DFT results

Task: estimate the HSE result for vanadium (V, which isn't a vacancy) on Sn's site in rutile SnO2 in P42/mnm (charge 0, spin 1/2, about D2h symmetry, nucleus: Sn with 6 O at 2.05 to 2.10 Å, 3.69 Å from the atom with the most spin, mean of 4 alike) (remark: the isotropic part lacks core polarization).
Answer: isotropic component of the tin-119 hyperfine tensor -16.9 MHz and ¹¹⁹Sn dipolar hyperfine coupling T (A∥ = a_iso + 2T) -0.53 MHz